La2CuPd5Ni4 (space group Cmmm) by MACE-MPA-0 (machine-learned potential) (remark: doubtful: the cell and its end members may not have kept one structure) → ΔE<sub>mix</sub> vs. P6/mmm LaPd<sub>3</sub>Ni<sub>2</sub> and P6/mmm LaCu<sub>3</sub>Ni<sub>2</sub> -19.92 meV/atom